First-principles data

At the PBEsol ΔSCF on HSE06 geometries level, an Al atom (bonded to 3 O at 1.75 to 1.77 Å and 1 N at 1.88 Å; bonded to the added N; 1.8 Å into the amorphous Al2O3 from the interface) at an O vacancy with 2 N in place of 2 O beside it (charge +3; spin moment 1 μB; 0.5 Å into the amorphous Al2O3 from the interface) in a stack of amorphous Al2O3 on amorphous InGaZnO4 (remark: atoms' shifts narrowly missed their lab check; one small model of the interface; includes a wider rearrangement of the stack; an unsure alignment; atoms move off their sites; the frozen core made Al's shifts 12% off in test molecules) shows an initial-state contribution to the Al 2p core-level shift relative to the same atom without the defect of 0.74 eV and a contribution of final-state screening to the aluminum 2p XPS shift compared with the same atom without the defect of -0.23 eV.